HSE06 predicts that Cu3AsSe2S2 (C2) has a calculated minimum direct band gap of 0.79 eV, a density of 5.06 g/cm3 and a decomposition energy (negative if stable) of 5 meV atom⁻¹.
r2SCAN gives a (101̄) slab of Nb₅HfC₆ (C2/m) an electron work function of 3.52 eV.
r2SCAN gives a (102) slab of RhNiPrAs₂ (P4/nmm) a γ_surf of 1.14 J/m^2.
r2SCAN predicts that the (10-14) surface of Sc4ZrN4 (R-3m) has an electron work function of 2.73 eV.
r2SCAN+rVV10 gives Ga₆Se₇ (P3m1) a density of 5.15 g/cm3 and an E_coh per atom of 3.49 eV per atom.
r2SCAN gives a (101̄0) slab of Ga₂ZnLu₂O₇ (P6₃mc) an ionization potential (IP) of 5.72 eV.
HSE06 gives HfPt₃Ag₂Se₆ (P3̄m1) a calculated minimum direct band gap of 0.74 eV.
HSE06 predicts that LiSbO₂ (C2/c) has a calculated minimum direct band gap of 3.67 eV and a calculated band-gap energy (incl. SOC) of 3.58 eV.